SCAN0 gives a La-on-Mo substitution (site 2 of 2) in β′-MoO3 (P21/c) (1 of 8 replaced) a computed E_LUMO − E_HOMO of 2.820 eV, a total magnetization of the cell of 3 μB and a maximum site-projected spin moment of 0.771 μB. GFN1-xTB (tight binding) gives a N-on-S substitution (6-fold site) in hexagonal Nb3S4 (P63/m) (1 of 16 replaced) a DOS within ~0.4 eV of E_F of 0.947 states/eV per atom. PET-OMat-S (machine-learned potential) gives monoclinic MgAgInSeS2 (Cm) an E_f of -0.72 eV/atom. DFT-HSE06 gives a K-on-Cs substitution (14-fold site) in tetragonal Cs3PtH5 (P4/mbm) (1 of 12 replaced) a substitution energy E_sub of 0.24 eV. DFT-PBEsol gives rhombohedral Sc4PtCu2Ga (R-3m) an E_f of -0.64 eV/atom. DFT-PBEsol predicts that a freestanding sheet of Ca2MnI6 has a valence band maximum below the vacuum level of 5.88 eV. r²SCAN+rVV10 gives a freestanding sheet of hexagonal TeAsCl (P63mc) (2-layer) a computed minimum direct band gap of 0.767 eV. WC predicts that a neutral C-on-Mo antisite defect in trigonal Ta2MoSi2C5 (P3m1) (supercell of 40 atoms) has a DOS within ~0.4 eV of E_F of 0.375 states/eV per atom. DFT-HSE06 predicts that a thin (110)-oriented layer of MoNi2Zn (thickness: approx. 7 Å) has a work function φ of 4.34 eV. DFT-PBEsol predicts that trigonal TiWP2 (P-3m1) has a V/N of 14.4 Å³ per atom. DFT-r2SCAN gives orthorhombic MoRu2Co (Pmm2) a DOS within ~0.4 eV of E_F of 0.844 states/eV per atom. DFT-HSE06 gives an orthorhombic RbTl2F7(100) slab (Cmmm) (thickness t = 13.8 Å) a CBM depth below vacuum of 5.96 eV.